Calculated properties

NbAu5 (Cmmm), -0.8% uniaxial strain along [001] | MACE-MPA-0 (machine-learned potential) (remark: doubtful: it relaxed to a cell whose proportions differ from the given one's by over 8%; without LO-TO splitting) | top zone-centre optical mode: 146 1/cm
In₄GaP₄As (I4̄m2) | r²SCAN+D3(BJ)-ATM (remark: without LO-TO splitting) | top zone-centre optical mode: 345 1/cm